According to transition-state theory on r2SCAN+rVV10, the reaction [C4H9S]* + HfCp(NMe2)3 → NMe2* + [C4H9S]Hf(C5H5)(NMe2)2 (HfCp(NMe2)3 = (cyclopentadienyl)tris(dimethylamido)hafnium) at a full inhibitor layer of butanethiol (bound by BuSH → C4H9S* + ½ H2; 6.1 per nm²) on W (110), bare (1.48 nm² supercell, gas pressure 10 Pa) (remark: not checked against measurements; an inhibitor lifts off the surface, over an unknown barrier; from a constrained structure, not a true saddle; the final products' energy is unknown; with estimated vibrations) has a log10 of the net rate per site in s⁻¹ at 150 °C, ignoring competing reactions of -104.0, a log10 of the net rate per site in s⁻¹ at 250 °C, ignoring competing reactions of -85.5 and a log10 of the net rate per site in s⁻¹ at 350 °C, ignoring competing reactions of -72.9.